First-principles data

CaFe5 in P6/mmm by r2SCAN meta-GGA => heat of formation 0.2 eV atom⁻¹
Sc$_2$FeSn$_4$Ge$_2$ in I4/mmm, tetragonal by GAM => heat of formation 0.0 eV atom⁻¹
Be$_2$Zn$_3$Se$_2$Te$_3$ in R3m, rhombohedral by SCAN (remark: doubtful: it includes the strain energy of another functional's geometry) => heat of formation -0.5 eV atom⁻¹
Ag4SeF2 in I4/mmm by r2SCAN meta-GGA => heat of formation -0.6 eV atom⁻¹
K$_2$InGaTe$_4$ in C2, monoclinic by MS-PBEl (remark: doubtful: it includes the strain energy of another functional's geometry) => heat of formation -0.7 eV atom⁻¹
Hf$_5$ScRh$_4$ in P4/mmm, tetragonal by optB88-vdW (remark: doubtful: it includes the strain energy of another functional's geometry) => heat of formation -0.7 eV atom⁻¹
HfPdFeGa in F-43m by r2SCAN meta-GGA (remark: not the ground state) => heat of formation -0.4 eV atom⁻¹
Cd$_3$Mg$_2$Se$_5$ in Imm2, orthorhombic by SevenNet-0+D3(BJ) (machine-learned potential) => heat of formation -0.8 eV atom⁻¹
Mg4RhPd2Ag in R-3m by r2SCAN meta-GGA => heat of formation -0.5 eV atom⁻¹
Sc$_4$TiMnCu$_6$ in P$\bar{3}$m1, trigonal by PET-OMat-S (machine-learned potential) => heat of formation -0.2 eV atom⁻¹
Mg$_2$Co$_2$Sn in P4/mbm, tetragonal by r2SCAN meta-GGA (remark: doubtful) => heat of formation 0.1 eV atom⁻¹
AgCd$_2$InSe$_4$ in Cm, monoclinic by LAK (remark: doubtful: it includes the strain energy of another functional's geometry) => heat of formation -0.7 eV atom⁻¹